r2SCAN+rVV10 gives a (103)-oriented surface of cyclododecasulfur (elemental sulfur) a surface energy of 0.15 J/m².

r2SCAN meta-GGA gives Al4 C4 Mn1 [P6_3/mmc] a shear modulus of 107 GPa and a Young's modulus of 263 GPa.

r2SCAN meta-GGA gives Ba1 Fe1 Sn1 [Pmma] a largest atomic moment of 3.05 μB and a size of the spin polarisation at Fermi level of 19 %.

r2SCAN+U gives Fe21 O40 Ti9 [P1] a volume of 11.1 Å³ per atom.

r2SCAN meta-GGA predicts that Se2 Si1 Sr4 [I-42d] has a volume of 31.1 Å³ per atom.

r2SCAN meta-GGA gives Fe3 Ni1 Y6 [R-3m] a density of 4.95 g/cm³, an energy above competing phases of 144 meV/atom, a cohesive energy of 4.28 eV/atom and a states at Fermi level of 0.97 per eV per atom.

r2SCAN meta-GGA gives GaMoO4 [C2/m] an energy of formation of -2.09 eV per atom.

r2SCAN meta-GGA gives Mg3Bi2 [R-3] a net moment of 0.00 μB per atom.

r2SCAN meta-GGA predicts that Cu1 Hf1 Na1 S3 [Cmcm] has a bulk modulus of 49 GPa.

r2SCAN meta-GGA gives Ba1 O5 Ru2 [Cmmm] a volume of 12.4 Å³ per atom.

r2SCAN meta-GGA predicts that Ba1 O5 Zn4 [Pca2_1] has a density of 5.80 g/cm³, an energy above competing phases of 38 meV/atom and a cohesive energy of 4.06 eV/atom.

DFT (PBEsol) predicts that La3Cr2N6 [I4/mmm] has a net moment of 0.00 μB per atom.

r2SCAN+rVV10 gives the (110) surface of Cu2MgGeSe4 [Pc] a surface energy of 0.44 J/m².

r2SCAN meta-GGA predicts that LuCo [P63/mmc] has a largest atomic moment of 1.28 μB, a magnetisation of 0.00 T, a size of the spin polarisation at Fermi level of 0.00 % and a lead of parallel spins over the best other order of -26.8 meV per magnetic atom.

r2SCAN meta-GGA gives Mg1 Na1 O6 Sc1 W1 [P2_1] a volume of 10.8 Å³ per atom.

r2SCAN meta-GGA predicts that Co1 Ni4 Y1 [F-43m] has a shear modulus of 67 GPa and a Young's modulus of 175 GPa.

r2SCAN meta-GGA gives Nb2O5 (diniobium pentoxide) [Pbam] (spin-paired calculation) an energy of formation of -2.85 eV per atom. When Nb2O5 (phase not stated) is measured, the formation enthalpy is -2.813 eV/atom (298 K).

r2SCAN+rVV10 gives Mn2Re4O16(O2)·12H2O [P-1] a density of 3.50 g/cm³, an energy above competing phases of 49 meV/atom and a cohesive energy of 4.31 eV/atom.

r2SCAN meta-GGA gives Co2 Fe4 O9 [P-3c1] an energy of formation of -1.52 eV per atom.

r2SCAN meta-GGA predicts that NiAlGe2 [P-3m1] has an energy above competing phases of 23 meV/atom.

r2SCAN meta-GGA gives Cu2ZrO5 [P-1] an energy of formation of -1.64 eV per atom.

r2SCAN meta-GGA gives Ga1 O6 Te1 Y1 [P2_1] a net moment of 0.00 μB per atom.

r2SCAN+U gives Cr14 La14 O39 (100) [C2] an ionization potential of 4.37 eV.

r2SCAN+rVV10 predicts that Be(PF6)F [R-3] has a volume of 12.9 Å³ per atom.

r2SCAN meta-GGA gives In2 O8 Ru1 V1 [P2/c] an energy of formation of -1.79 eV per atom.

r2SCAN+U gives Nb1 O6 V2 [P1] a bulk modulus of 150 GPa.

r2SCAN meta-GGA gives the (211) surface of Ta6ReAu [Pm-3] a work function of 4.06 eV.

PBEsol+DMFT at 600 K with U = 12 eV, paramagnetic gives CdI2-type cobalt(IV) oxide (u: 12.0, double counting: following, kelvin: 600) a paramagnet's gap by DMFT of 0.0 eV, a mass enhancement by DMFT of 2.30, an electronic heat capacity coefficient γ by DMFT, per formula unit of 20.6 mJ/(mol K²), a paramagnet's largest lasting local moment along one axis by DMFT of 0.80 μB and a largest instantaneous local moment along one axis by DMFT of 1.60 μB.

r2SCANh gives LaTaON2 (lanthanum tantalum oxynitride) [Pna2_1] a volume of 13.2 Å³ per atom.

r2SCAN+rVV10 gives Cu1 I6 O1 Ru2 [C2/m] a density of 5.98 g/cm³, an energy above competing phases of 59 meV/atom, a cohesive energy of 3.17 eV/atom and a states at Fermi level of 0.54 per eV per atom.

rev-vdW-DF2 gives 1T-titanium(IV) telluride a density of 6.32 g/cm³, an energy above competing phases of -29 meV/atom and a states at Fermi level of 0.51 per eV per atom. In the lab, it shows a density of 6.24 g/cm³.

G₀W₀@r2SCAN predicts that Al2 Be1 N4 Si1 [Pmn2_1] has a calculated least direct gap by G0W0 with spin-orbit coupling of 7.27 eV and a calculated excess of the least direct gap over the band gap by G0W0 with spin-orbit coupling of 0.02 eV.